First-principles data

At the DFT-HSE06 level, Ba3SrSi2S8 (C2) (remark: doubtful) shows a mh* (harmonic average over directions) of 1.412 m_0.